Relaxed structures from a DFT study of the gas-phase protolysis SiH3N(CH3)2 + CH3C(O)OH → SiH2(N(CH3)2)(OC(CH3)(O)) + H2

They can include metastable forms and fragments. Learned potentials proposed many of the starting structures.

A free molecule (4 C, 11 H, 1 N, 2 O and 1 Si atoms, singlet), relaxed in ωB97X-D3(BJ):
19
pbc="F F F"
C -1.878 2.212 1.594
H -1.014 2.581 2.166
H -2.271 3.058 1.011
H -2.649 1.831 2.275
C -1.431 1.121 0.656
O -1.864 -0.009 0.649
O -0.476 1.526 -0.2
Si 0.104 0.411 -1.353
H 1.071 1.262 -2.081
H -1.046 -0.013 -2.179
N 0.916 -0.946 -0.747
C 2.273 -0.857 -0.238
H 2.884 -1.702 -0.604
H 2.302 -0.875 0.868
H 2.751 0.075 -0.576
C 0.224 -2.171 -0.382
H 0.772 -3.051 -0.766
H 0.124 -2.274 0.713
H -0.789 -2.178 -0.807
